{"compound": "ilmenite NiTiO3", "space_group": "R-3", "system": "(0001) surface, 18.1 Å film", "method": "DFT (PBEsol)", "magnetic moment per atom [μ_B/atom]": 0.39}
{"compound": "zirconium nitride (ZrN)", "space_group": "P63/mmc, no. 194", "system": "neutral nitrogen self-interstitial, supercell size: 36 atoms, chemical potential limit: Zr-rich", "method": "DFT (PBEsol)", "formation enthalpy [eV]": 6.61}
{"compound": "LaGa2", "system": "(10-11)-oriented slab, thickness of about 9 Å, with substitution of the outermost Ga by Ag", "method": "DFT (PBE)", "mean nearest-neighbor separation [Å]": 2.780, "thickness t measured between outermost atomic centres [Å]": 6.850, "substituent–host NN distance in the slab [Å]": 2.556}
{"compound": "AgCuIn4 (100)", "space_group": "I422, no. 97", "system": "t_film = 10.2 Å", "method": "DFT (PBEsol)", "mean density of states in a window of roughly ±0.2 eV centred on EF [states/eV per atom]": 0.458}